Computed values

| crystal | space group | case | functional | result |
|---|---|---|---|---|
| hexagonal Cr₂W₃N₅ | P6̄m2 | neutral W-site vacancy (V_W) (site 1 of 2), 40-atom supercell | r2SCAN meta-GGA | density of electronic states g(E) within roughly 0.4 eV on either side of the Fermi level 0.617 states/eV per atom |
| monoclinic Al₂NiPtCo₄ | C2/m | Ge at the Al position (Ge_Al), substitution level 1/8 | HSE06 hybrid DFT | density of electronic states g(E) within roughly 0.4 eV on either side of the Fermi level 0.247 states/eV per atom; spin polarization around the Fermi energy 3.61 %; net spin magnetic moment per cell 31.5 μ_B; highest spin magnetic moment among all atomic sites 2.090 μ_B |
| trigonal WTaS₂Se₂ | P3m1 | neutral antisite S on the W sublattice (S_W), 24-atom supercell | DFT-LDA | density of electronic states g(E) within roughly 0.4 eV on either side of the Fermi level 0.527 states/eV per atom |
| hexagonal Au₄Mg₆Sr | P6̄m2 | neutral antisite Mg on the Au sublattice (Mg_Au) (9-fold site), 33-atom supercell | HSE06 hybrid DFT | density of electronic states g(E) within roughly 0.4 eV on either side of the Fermi level 0.393 states/eV per atom |